Computed values

TiN(111) with a full O layer on the sites of the next N layer and one third of the O terminated by H, versus amorphous SiO2 (4.1 OH/nm²), initial uptake of tricarbonyl(trimethylenemethane)ruthenium after the inhibitor trimethoxy(propyl)silane (100 Pa; a full layer wherever it stays), 10 Pa precursor partial pressure by transition-state theory on optB88-vdW//r²SCAN+rVV10 (no better than guessing on published processes) (remark: r2SCAN+rVV10 missed its lab check on sticking probabilities; first steps on ideal surfaces, not a film's selectivity; one patch of a glass that a learned potential made; the limits are for a further step that takes 1 s or no time; the reference surface relaxed to a lower form; the slab has a lower form; this approach missed its lab check on selectivity) → lower bound on log10 of the oxidized TiN:SiO2 uptake-rate ratio at 150 °C -15.0, lower bound on log10 of the oxidized TiN:SiO2 uptake-rate ratio at 250 °C -0.6, lower bound on log10 of the oxidized TiN:SiO2 uptake-rate ratio at 350 °C -0.3, upper limit of lg(R_TiN,ox/R_SiO2) at T = 150 °C -11.2, upper limit of lg(R_TiN,ox/R_SiO2) at T = 250 °C 2.5, upper limit of lg(R_TiN,ox/R_SiO2) at T = 350 °C 2.3